single interstitial Zr atom in a-Si3N4, net charge +3, mean of per-cell minimum-energy sites by DFT (r2SCAN) (remark: this method missed its lab check; a learned potential made the glass; the guest binds to a flaw of the glass in some cells) => NN distance around Zr 2.06 Å
cubic Si (space group Fd-3m), 90° Shockley partial dislocation with an Zr interstitial, Burgers vector 1/6⟨112⟩, line along ⟨110⟩, glide plane (111), core structure: glide set, with the single-period reconstruction, one defect per 15.4 Å of line by DFT (r2SCAN) => nearest-neighbor distance of Zr in bulk, q = +1 2.52 Å, q_Löwdin(Zr), bulk, defect charge +1 0.15 e, Hirshfeld moment on the Zr atom in the bulk crystal (q = +1) 0.88 μB
an extra Zr atom in hydrogenated amorphous silicon carbonitride (SiCN:H) with 39% H, charge +1, mean over cells' lowest sites by DFT (r2SCAN) (remark: this method missed its lab check; the glass is a bond-switching model) => NN distance around Zr 1.96 Å